[HSE06+D3(BJ)] Ti2Sn3Se10 in C2/m, sheet, 2 layers (remark: doubtful: the cells may differ in a second way, such as a distortion that only some of them made, so their differences needn't come from the stated change): density of electronic states g(E) within roughly 0.2 eV on either side of the Fermi level = 0.164 states/eV per atom
[optB88-vdW] Pd₃Au₄ in Immm, orthorhombic, (010) surface, thickness t = 9.8 Å: density of electronic states g(E) within roughly 0.2 eV on either side of the Fermi level = 0.701 states/eV per atom
[r2SCAN] Hf₂VCN₂ in P3m1, trigonal, Ti_{Hf} center (next to 6 N), on 1 of 8 sublattice sites (remark: doubtful: the cells may differ in a second way, such as a distortion that only some of them made, so their differences needn't come from the stated change): a = 3.146 Å, lattice parameter c = 7.527 Å, average nearest-neighbor distance at the 6-coordinate dopant site = 2.181 Å, lattice volume change on a per-atom basis = -1.633 %
[optB88-vdW] In3Al2N3P2 in Cm, (010) surface, 5.4 Å film: ionization energy = 4.99 eV
[PET-MAD-S 1.6 (machine-learned potential)] Pd6Cu6In2Sn in C2/m: Voigt–Reuss–Hill shear modulus = 29.36 GPa, aggregate Young's modulus Y (VRH) = 81.58 GPa, maximum zone-centre vibrational frequency of the computational cell = 200.2 cm-1, ΔE_mix vs. C2/m Pd₂Cu₂Sn and C2/m Pd₂Cu₂In = -0.792 meV/atom, ν_VRH = 0.390, longitudinal sound speed in the polycrystalline material = 3.970 km s⁻¹
[PBEsol] HfSi₂C₃ in Imm2, orthorhombic: direction-averaged hole mass mh (harmonic mean) = 0.924 m_e, Voigt–Reuss–Hill shear modulus = 68.14 GPa, aggregate Young's modulus Y (VRH) = 182.7 GPa, ν_VRH = 0.340, longitudinal sound speed in the polycrystalline material = 6.696 km s⁻¹
[r2SCAN] Pd₂NiAu in R3̄m, rhombohedral, (101̄0) surface, thickness t = 4.0 Å: WF = 4.96 eV
[LDA] CaIrZn₂ in Cmcm, orthorhombic: density of electronic states g(E) within roughly 0.4 eV on either side of the Fermi level = 0.397 states/eV per atom
[HSE06] Pd₅Sn₇ in I4mm, tetragonal, In_{Sn} center (site 2 of 3), on 1 of 21 sublattice sites: density of electronic states g(E) within roughly 0.4 eV on either side of the Fermi level = 0.282 states/eV per atom
[HISS] Ti₆RhCu in I4/mmm, tetragonal, (100) surface, thickness t = 8.5 Å (remark: doubtful: it includes the strain energy of another functional's geometry): surface energy per unit area = 2.02 J/m2
[r2SCAN] delafossite AgInO₂, Ga_{Ag} center, on 1 of 7 sublattice sites: a = 3.295 Å, lattice parameter c = 18.84 Å, average nearest-neighbor distance at the 2-coordinate dopant site = 1.999 Å, lattice volume change on a per-atom basis = 0.090 %
[PET-OMAD-S (machine-learned potential)] Ca₄GeTe₃Se₂ in P1, triclinic: V/N = 28.3 Å³ per atom